compound  space group  system  method  remark  result
Lu2C3N6  R-3c, no. 167  -  PBEsol  -  lowest optical phonon at the zone centre (negative if imaginary) 53.15 cm⁻¹; mean electronic relative permittivity 3.949; long-wavelength refractive index (mean over directions) 1.987; birefringence (extraordinary less ordinary index) 0.614
Ba3Y2S6  I4/mmm, no. 139  -  PET-OMat-S (machine-learned potential)  without LO-TO splitting  highest zone-center phonon frequency 360 cm⁻¹
Ti3S3Se2Te  R3  +1.2% uniaxial strain along [0001]  r2SCAN+D3(BJ)  without LO-TO splitting  highest zone-center phonon frequency 363 cm⁻¹
Ag2HfWO6  R-3, no. 148  -  HSE06  -  elastic constant C13 133.4 GPa; elastic constant C33 269.6 GPa; elastic constant C44 81.84 GPa; Poisson's ratio (Hill average) 0.303; longitudinal speed of sound in a polycrystal 5.542 km/s; transverse speed of sound in a polycrystal 2.946 km/s
Cd3Zn2SeS3Te  Cm, no. 8  -  SevenNet-l3i5 (machine-learned potential)  -  shear modulus (Hill average) 17.48 GPa; Young's modulus (Hill average) 47.14 GPa; highest zone-centre vibration of the computed cell 284.5 cm⁻¹; energy of mixing from Cd3Zn2Se4Te and Cd3Zn2S4Te in the Imm2 structure 0.088 meV/atom; Poisson's ratio (Hill average) 0.348; longitudinal speed of sound in a polycrystal 3.910 km/s
BaSr  P-3m1  -  r2SCAN-L  -  volume 59.8 Å³ per atom
In3BP2Sb2  Cm, no. 8  -  PET-OMAD-S (machine-learned potential)  -  elastic Debye temperature 236.5 K
Sn3Be3Se4Te2  P3m1, no. 156  -  r2SCAN+SOC  -  formation energy -0.37 eV per atom